First-principles data

r²SCAN+U gives triclinic LuW₁₅O₄₈ (No. 1) a formation energy of -2.16 eV/atom. DFT (r2SCAN) predicts that trigonal Zr₈N₉ (No. 164) has a formation energy of -1.77 eV/atom. DFT (r2SCAN) gives orthorhombic SrCoAl₄ (No. 51) a formation energy of -0.36 eV/atom. DFT (r2SCAN) gives rhombohedral HfSi₂N₄ (No. 166) a formation energy of -1.25 eV/atom. DFT (r2SCAN) predicts that triclinic Sn₇Nb₁₂O₄₄ (No. 2) has a formation energy of -2.52 eV/atom. DFT (r2SCAN) predicts that tetragonal Ta₄AsS (No. 99) has a formation energy of -0.56 eV/atom. r²SCAN+rVV10 predicts that tetragonal Sr₃AlO₄F (No. 129) has a formation energy of -3.40 eV/atom. HSEsol predicts that TlCuSc2O4 (P-3m1) has a formation energy of -2.53 eV/atom. DFT (r2SCAN) predicts that BaCa10Y2Hf16Cu6Te12Se (P4/mmm) has a formation energy of -1.04 eV/atom. DFT (r2SCAN) predicts that orthorhombic YPtNbO₆ (No. 33) has a formation energy of -2.46 eV/atom. HSEsol predicts that monoclinic RaCd₁₈Zn₁₇Se₃₅S (No. 8) has a formation energy of -0.80 eV/atom. r²SCAN+U predicts that cubic Mn₃In₃TiSbO₁₂ (No. 198) has a formation energy of -2.11 eV/atom. DFT (r2SCAN) predicts that hexagonal Zr₄MoC₄N (No. 194) has a formation energy of -1.03 eV/atom. HSE06+D3 predicts that rhombohedral YZnAsS (No. 160) has a formation energy of -1.34 eV/atom. DFT (r2SCAN) gives rhombohedral Ru₃Rh (No. 166) a formation energy of 0.00 eV/atom. r²SCAN+rVV10 predicts that orthorhombic K₁₆Sr₂Mg₉NF₃₅ (No. 44) has a formation energy of -3.37 eV/atom. r²SCAN+rVV10 gives tetragonal lead diselenide (No. 140) a formation energy of -0.42 eV/atom. DFT (r2SCAN) gives orthorhombic rubidium peroxide (No. 71) a formation energy of -1.12 eV/atom. Experiment gives it a formation enthalpy of -472 kJ/mol (298 K). hybrid DFT (HSE06) predicts that orthorhombic TaAsO₄ (No. 33) has a formation energy of -2.17 eV/atom. DFT (r2SCAN) gives monoclinic Mg₂HgCd₂Au₂I₁₂ (No. 11) a formation energy of -0.66 eV/atom. DFT (r2SCAN) gives trigonal Li₃Nb₄O₈ (No. 164) a formation energy of -2.58 eV/atom. r²SCAN+rVV10 predicts that LiAs5O12 (Pm) has a formation energy of -1.39 eV/atom. DFT (r2SCAN) gives trigonal NaNb₉C₆Se₆ (No. 162) a formation energy of -0.82 eV/atom. r²SCAN+rVV10 gives tetragonal MgZn₁₇P₄Se₄S₈ (No. 111) a formation energy of -0.73 eV/atom. r²SCAN+rVV10 gives monoclinic Li₈PbCd₄Sn₃Te₁₆ (No. 6) a formation energy of -0.62 eV/atom. r²SCAN+rVV10 predicts that monoclinic Hg₂(S₂)(SO₄) (No. 11) has a formation energy of -0.86 eV/atom. DFT (r2SCAN) gives tetragonal Hf₆Ti₄Ta₂Pd₁₆C (No. 123) (spin-restricted) a formation energy of -0.69 eV/atom. r²SCAN+U gives alpha-mercuric chromate a formation energy of -1.25 eV/atom. r²SCAN+rVV10 predicts that monoclinic W₁₀Sb₃Se₁₇ (No. 6) has a formation energy of -0.41 eV/atom. r²SCAN+rVV10 gives tetragonal LiLaYTiO₅Cl (No. 129) a formation energy of -3.34 eV/atom. DFT (r2SCAN) predicts that scheelite-type cerium(IV) germanate has a formation energy of -2.74 eV/atom. DFT (r2SCAN) gives trigonal NiAu₁₇In₉Sn₉ (No. 157) a formation energy of -0.21 eV/atom.